a-In-Zn-O (cation ratio In:Zn = 1:1), Zn atom (neighbours O at 2.01, 2.03 and 2.07 Å; H at 1.73 Å; nearest metal Zn at 3.06 Å; 1.73 Å from the defect) at an O vacancy holding one H (charge -1; as H on metal; the missing O was bonded to 1 In and 2 Zn; nearest metals Zn at 1.7 Å, In at 1.9 Å, Zn at 2.0 Å, Zn at 3.1 Å and Zn at 3.4 Å) by LAK on r²SCAN geometries (remark: such values missed their lab check; a learned potential made the glass; it may ionize in a larger cell; metals trap two of the electrons, and in HSE06 such forms are almost never as stable as charge +1) → ⁶⁷Zn quadrupole coupling constant (C_Q) 15.4 MHz, quadrupolar asymmetry parameter η_Q 0.84
a-Ga-Zn-O (cation ratio Ga:Zn = 1:2), Zn atom (with a share of the trapped electrons; neighbours O at 1.96, 2.01 and 2.16 Å; nearest metal Ga at 2.61 Å; 1.9 Å from the defect) at an O vacancy holding one H (charge -1; as H on metal; the missing O was bonded to 1 Ga and 3 Zn; nearest metals Ga at 1.7 Å, Zn at 1.9 Å, Zn at 2.1 Å, Zn at 2.3 Å and Ga at 3.5 Å) by HSE06 on r²SCAN geometries (remark: such values missed their lab check; a learned potential made the glass; metals trap two of the electrons, and in HSE06 such forms are almost never as stable as charge +1) → ⁶⁷Zn quadrupole coupling constant (C_Q) 19.3 MHz, quadrupolar asymmetry parameter η_Q 0.51
amorphous In-Zn oxide (In:Zn = 2:1), Zn atom (bonded to 5 O at 1.99 to 2.24 Å), defect-free, quenched sample 7 by LAK on r²SCAN geometries (remark: such values missed their lab check; a learned potential made the glass) → ⁶⁷Zn quadrupole coupling constant (C_Q) 11.7 MHz
amorphous In-Ga-Zn oxide (In:Ga:Zn = 2:1:3), Zn atom (bonded to 4 O; 3.46 Å from the defect) at an O vacancy holding one H (charge +1; as H on metal; the missing O was bonded to 2 In and 2 Zn; nearest metals Zn at 1.8 Å, In at 2.0 Å, In at 2.5 Å, Zn at 2.7 Å and In at 3.5 Å) by LAK on r²SCAN geometries (remark: such values missed their lab check; a learned potential made the glass) → ⁶⁷Zn quadrupole coupling constant (C_Q) -15.5 MHz
amorphous In-Ga-Zn oxide (In:Ga:Zn = 5:1:3), Zn atom (bonded to 4 O; 3.68 Å from the defect) at interstitial H (charge -1; as H on metal; nearest metals Zn at 1.7 Å, In at 1.9 Å, Zn at 2.6 Å, In at 3.2 Å and In at 3.3 Å) by DFT (r2SCAN) (remark: such values missed their lab check; a learned potential made the glass; usually not the lowest form at this charge; includes a lasting rearrangement of the glass) → ⁶⁷Zn quadrupole coupling constant (C_Q) 21.7 MHz, quadrupolar asymmetry parameter η_Q 0.53
a-In–Ga–Zn–O with cation ratio In:Ga:Zn = 4:1:1, Zn atom (bonded to 4 O; 2.33 Å from the defect) at interstitial H (charge +1; as a hydroxyl; nearest metals Zn at 2.3 Å, Ga at 2.5 Å, In at 2.6 Å, In at 3.4 Å and In at 3.4 Å) by HSE06 on r²SCAN geometries (remark: such values missed their lab check; a learned potential made the glass; includes a lasting rearrangement of the glass) → ⁶⁷Zn quadrupole coupling constant (C_Q) 30.6 MHz
a-Ga-Zn-O (cation ratio Ga:Zn = 2:1), Zn atom (bonded to 4 O; 3.32 Å from the defect) at interstitial H (charge +1; as a hydroxyl; nearest metals Zn at 2.4 Å, Ga at 2.5 Å, Ga at 2.8 Å, Ga at 2.8 Å and Ga at 2.9 Å) by HSE06 on r²SCAN geometries (remark: such values missed their lab check; a learned potential made the glass; includes a lasting rearrangement of the glass) → ⁶⁷Zn quadrupole coupling constant (C_Q) -18.4 MHz
a-In–Ga–Zn–O with cation ratio In:Ga:Zn = 4:2:3, Zn atom (bonded to 3 O and 1 H; to 4 O without the defect; 1.59 Å from the defect) at an O vacancy holding one H (charge -1; as H on metal; the missing O was bonded to 1 In, 1 Ga and 2 Zn; nearest metals Zn at 1.6 Å, Ga at 1.7 Å, Zn at 2.0 Å, In at 2.6 Å and Zn at 3.2 Å) by LAK on r²SCAN geometries (remark: such values missed their lab check; a learned potential made the glass; it may ionize in a larger cell; metals trap two of the electrons, and in HSE06 such forms are almost never as stable as charge +1) → ⁶⁷Zn quadrupole coupling constant (C_Q) 13.5 MHz
amorphous In-Zn oxide (In:Zn = 1:3), Zn atom (bonded to 4 O; 2.79 Å from the defect) at interstitial H (charge +1; as a hydroxyl; nearest metals Zn at 2.2 Å, Zn at 2.5 Å, In at 2.7 Å, In at 2.8 Å and Zn at 2.8 Å) by HSE06 on r²SCAN geometries (remark: such values missed their lab check; a learned potential made the glass) → ⁶⁷Zn quadrupole coupling constant (C_Q) -16.8 MHz
amorphous In-Zn oxide (In:Zn = 1:2), Zn atom (bonded to 4 O; 3.73 Å from the defect) at interstitial H (charge -1; as H on metal; nearest metals Zn at 1.7 Å, Zn at 1.7 Å, Zn at 2.6 Å, Zn at 2.7 Å and Zn at 2.9 Å) by LAK on r²SCAN geometries (remark: such values missed their lab check; a learned potential made the glass; usually not the lowest form at this charge; includes a lasting rearrangement of the glass) → ⁶⁷Zn quadrupole coupling constant (C_Q) -13.6 MHz
a-In–Ga–Zn–O with cation ratio In:Ga:Zn = 3:1:1, Zn atom (neighbours O at 1.94, 2.01 and 2.05 Å; H at 1.64 Å; nearest metal In at 3.10 Å; 1.64 Å from the defect) at an O vacancy with one H 4.0 Å away (charge -1; as H on metal; the missing O was bonded to 2 In and 2 Zn; the metals nearest to the vacant site are Ga at 1.6 Å, In at 1.6 Å, Zn at 2.1 Å, Ga at 3.2 Å and Zn at 3.4 Å) by LAK on r²SCAN geometries (remark: such values missed their lab check; a learned potential made the glass; it may ionize in a larger cell; metals trap two of the electrons, and in HSE06 such forms are almost never as stable as charge +1; the sign means little, as η is near 1) → ⁶⁷Zn quadrupole coupling constant (C_Q) 19.0 MHz, quadrupolar asymmetry parameter η_Q 0.91
a-InGaZnO₄ (cooling rate 270 K/ps), Zn atom (bonded to 4 O; 3.91 Å from the defect) at an O vacancy holding one H (charge -1; as H on metal; the missing O was bonded to 1 In, 1 Ga and 2 Zn; nearest metals Ga at 1.7 Å, Zn at 1.9 Å, In at 2.1 Å, Zn at 2.2 Å and Zn at 3.4 Å) by DFT (r2SCAN) (remark: such values missed their lab check; a learned potential made the glass; metals trap two of the electrons, and in HSE06 such forms are almost never as stable as charge +1; the sign means little, as η is near 1) → ⁶⁷Zn quadrupole coupling constant (C_Q) 24.3 MHz, quadrupolar asymmetry parameter η_Q 0.96
amorphous In-Zn oxide (In:Zn = 1:5), Zn atom (bonded to 4 O; 2.22 Å from the defect) at interstitial H (charge +1; as a hydroxyl; nearest metals Zn at 2.2 Å, Zn at 2.4 Å, Zn at 2.5 Å, Zn at 2.6 Å and Zn at 3.0 Å) by DFT (r2SCAN) (remark: such values missed their lab check; a learned potential made the glass; includes a lasting rearrangement of the glass) → ⁶⁷Zn quadrupole coupling constant (C_Q) -21.8 MHz, quadrupolar asymmetry parameter η_Q 0.80
a-Ga-Zn-O (cation ratio Ga:Zn = 1:1), Zn atom (bonded to 4 O; 2.75 Å from the defect) at interstitial H (charge +1; as a hydroxyl; nearest metals Zn at 2.4 Å, Zn at 2.4 Å, Zn at 2.6 Å, Ga at 2.7 Å and Zn at 2.7 Å) by LAK on r²SCAN geometries (remark: such values missed their lab check; a learned potential made the glass; includes a lasting rearrangement of the glass) → ⁶⁷Zn quadrupole coupling constant (C_Q) -15.3 MHz
a-In-Zn-O (cation ratio In:Zn = 5:1), Zn atom (bonded to 4 O; 3.68 Å from the defect) at interstitial H (charge -1; as a hydroxyl; nearest metals Zn at 2.5 Å, Zn at 2.7 Å, In at 2.8 Å, In at 2.8 Å and In at 2.9 Å) by HSE06 on r²SCAN geometries (remark: such values missed their lab check; a learned potential made the glass; it may ionize in a larger cell; metals trap two of the electrons, and in HSE06 such forms are almost never as stable as charge +1) → ⁶⁷Zn quadrupole coupling constant (C_Q) 21.4 MHz
amorphous In-Ga-Zn oxide (In:Ga:Zn = 2:3:1), Zn atom (bonded to 4 O; 3.56 Å from the defect) at an O vacancy with one H 2.0 Å away (charge -1; as H on metal; the missing O was bonded to 1 In and 2 Ga; the metals nearest to the vacant site are In at 1.5 Å, Ga at 2.0 Å, Ga at 2.6 Å, Zn at 3.3 Å and Ga at 3.4 Å) by LAK on r²SCAN geometries (remark: such values missed their lab check; a learned potential made the glass; it may ionize in a larger cell; metals trap two of the electrons, and in HSE06 such forms are almost never as stable as charge +1) → ⁶⁷Zn quadrupole coupling constant (C_Q) -24.2 MHz